- YRhSi2 (Cmcm): r2SCAN meta-GGA volume 17.7 Å³ per atom
- MnPt2Cu5 (Pbam): r2SCAN meta-GGA volume 12.9 Å³ per atom
- C17H12ClNO5 (P-1): r2SCAN+rVV10 volume 10.1 Å³ per atom
- C17H15ClO2 (P2_1): r2SCAN+rVV10 volume 9.4 Å³ per atom
- Rb3CdF6 (P2_1/c): r2SCAN meta-GGA volume 20.1 Å³ per atom
- C6H20CuNiO16 (P-1): r2SCAN+U+rVV10 volume 8.2 Å³ per atom
- Tl3Ba2USe6 (C2/m): r2SCAN+rVV10 volume 32.8 Å³ per atom
- YScTa2Ge2 (P4mm): r2SCAN meta-GGA volume 20.1 Å³ per atom
- Bi2ZnVO6 (Cm): r2SCAN+U volume 13.5 Å³ per atom
- Sr2Ir4InGa3 (P-4m2): r2SCAN meta-GGA volume 19.8 Å³ per atom
- ZnMoPoO6 (P2_12_12): r2SCAN+rVV10 volume 13.0 Å³ per atom
- Na2ThGeS4 (P2/m): r2SCAN meta-GGA volume 23.3 Å³ per atom
- K3AgCu2Cl8 (P-3m1): r2SCAN+rVV10 volume 26.0 Å³ per atom
- PrPd2Al (Pnma): r2SCAN meta-GGA volume 19.6 Å³ per atom
- C9H7BrN2O (P2_1/c): r2SCAN+rVV10 volume 10.8 Å³ per atom
- RuPd3In4 (P4/mmm): r2SCAN meta-GGA volume 17.1 Å³ per atom
- Hf6Zr2Fe (P-62m): r2SCAN meta-GGA volume 21.3 Å³ per atom
- Fe16SiC4 (C2/m): r2SCAN meta-GGA volume 10.3 Å³ per atom
- PaVI6 (P-31m): r2SCAN+U+rVV10 volume 40.8 Å³ per atom
- Sr2Pt3ZnAl4 (P-4m2): r2SCAN meta-GGA volume 19.9 Å³ per atom
- La2Pt (Pnma): r2SCAN meta-GGA volume 28.9 Å³ per atom
- La4Ni2Ag3 (P2/m): r2SCAN meta-GGA volume 24.3 Å³ per atom
- EuZnPH (P6_3mc): r2SCAN meta-GGA volume 17.5 Å³ per atom
- CsNaCd3O4 (Cm): r2SCAN meta-GGA volume 17.5 Å³ per atom
- NaCr3Se3 (P6_3/m): r2SCAN meta-GGA volume 20.8 Å³ per atom
- Hf4In2CP (P-3m1): r2SCAN meta-GGA volume 19.0 Å³ per atom
- Ta5GaSn2 (I4/mcm): r2SCAN meta-GGA volume 18.1 Å³ per atom
- C14H12Cl2N2O (P-1): r2SCAN+rVV10 volume 10.4 Å³ per atom
- MgZrIn2 (I4/mmm): r2SCAN meta-GGA volume 22.0 Å³ per atom
- Ni3InTe2 (I4/mmm): r2SCAN meta-GGA volume 19.5 Å³ per atom
- Sc6Ru5Zn (Immm): r2SCAN meta-GGA volume 16.6 Å³ per atom
- Ac2MgH8 (Imm2): r2SCAN meta-GGA volume 12.0 Å³ per atom